First-principles data

According to PET-OMAD-S (machine-learned potential), Al₂AsSb (Cm, no. 8) (Cm order with 61% unlike pairs) has an enthalpy of formation of -0.25 eV atom⁻¹.
According to LAK, Sr2HfRuO6 (I4/m) (remark: doubtful: it includes the strain energy of another functional's geometry) has an enthalpy of formation of -2.96 eV atom⁻¹.
At the GGA-PBEsol level, LiAgCSe3 (Cc) shows an enthalpy of formation of 0.01 eV atom⁻¹.
According to GGA-PBE, BaSnHf₂O₆ (Pmm2, no. 25) (remark: doubtful: it includes the strain energy of another functional's geometry) has an enthalpy of formation of -2.86 eV atom⁻¹.
According to DFT-LDA, MgSb₂ (I4/mmm, no. 139) has an enthalpy of formation of -0.05 eV atom⁻¹.
At the PET-OMat-S (machine-learned potential) level, BiVSe4 (P-6m2) (remark: doubtful: it includes the strain energy of another functional's geometry) shows an enthalpy of formation of -0.20 eV atom⁻¹.
According to rev-vdW-DF2, CuIn₄GaS₈ (F4̄3m, no. 216) (remark: doubtful: it includes the strain energy of another functional's geometry) has an enthalpy of formation of -0.65 eV atom⁻¹.
At the r²SCAN level, Ag₂CuBi (Pmm2, no. 25) (remark: doubtful: it includes the strain energy of another functional's geometry) shows an enthalpy of formation of 0.18 eV atom⁻¹.
According to DFT-LDA, Sn₂CS₂ (I4/mmm, no. 139) has an enthalpy of formation of 0.42 eV atom⁻¹.
According to r²SCAN, MgCdZnTe₃ (P3m1, no. 156) has an enthalpy of formation of -0.71 eV atom⁻¹.
At the PET-MAD-S 1.6 (machine-learned potential) level, Cd₄SSe₂Te (Cm, no. 8) shows an enthalpy of formation of -0.72 eV atom⁻¹.
According to WC, PdPtNi2Si4 (Pm) (remark: doubtful: it includes the strain energy of another functional's geometry) has an enthalpy of formation of -0.57 eV atom⁻¹.
According to PBE+D3(BJ), moissanite-6H (silicon carbide) (remark: doubtful: it includes the strain energy of another functional's geometry) has an enthalpy of formation of -0.32 eV atom⁻¹. As measured, it has a formation enthalpy of -65.2 kJ/mol (6H, 298 K).
At the MACE-MPA-0 (machine-learned potential) level, Pb₂ZnN₂ (I4/mmm, no. 139) shows an enthalpy of formation of 0.47 eV atom⁻¹.
According to GGA-PBE, HfSnO₂ (P321, no. 150) (remark: doubtful: it includes the strain energy of another functional's geometry) has an enthalpy of formation of -1.57 eV atom⁻¹.
According to PW91, NaLi₂F₃ (P2/m, no. 10) (remark: doubtful: it includes the strain energy of another functional's geometry) has an enthalpy of formation of -2.83 eV atom⁻¹.
According to r²SCAN, Ag12Sn3Sb (Pmm2) has an enthalpy of formation of 0.02 eV atom⁻¹.
According to MACE-MPA-0 (machine-learned potential), Mo₂Pt₃ (P3̄m1, no. 164) has an enthalpy of formation of 0.07 eV atom⁻¹.
At the PBE+U level, Ba2Co3AgO6 (Fmmm) shows an enthalpy of formation of -1.73 eV atom⁻¹.
At the PET-OMAD-S (machine-learned potential) level, Cs₂AuInBr₆ (P4/mmm, no. 123) shows an enthalpy of formation of -1.17 eV atom⁻¹.
At the r²SCAN level, fluorite-type SrCl2 (Fm-3m) shows an enthalpy of formation of -2.86 eV atom⁻¹. When it is measured, the formation enthalpy is -829 kJ/mol (298 K).
According to GGA-PBEsol, Be₃PbS₂Se₂ (R3m, no. 160) has an enthalpy of formation of -0.68 eV atom⁻¹.
According to MACE-MPA-0 (machine-learned potential), Y2HfNbO7 (Cm) has an enthalpy of formation of -3.33 eV atom⁻¹.
At the SCAN level, ScInGaN₃ (Imm2, no. 44) (remark: doubtful: it includes the strain energy of another functional's geometry) shows an enthalpy of formation of -0.81 eV atom⁻¹.